- ordered Ba0.5Sr0.5Cd1.5Hg0.5 (R3m): rMS-RPBEl (remark: doubtful: it includes the strain energy of another functional's geometry) formation energy referenced to the F-43m phases of BaSrHg4 and BaSrCd4 -10.13 meV per atom
- BaSrCd2Hg2 (Imm2): r2SCAN+rVV10 (remark: doubtful: it includes the strain energy of another functional's geometry) formation energy referenced to the F-43m phases of BaSrHg4 and BaSrCd4 -16.44 meV per atom